Calculated properties

Ba2UMnS6 [Fm-3m], uniaxial [110] strain of +1.5% by r2SCAN+SOC -> maximum local spin moment 4.003 Bohr magnetons, largest absolute orbital contribution to an atom's magnetic moment 0.426 Bohr magnetons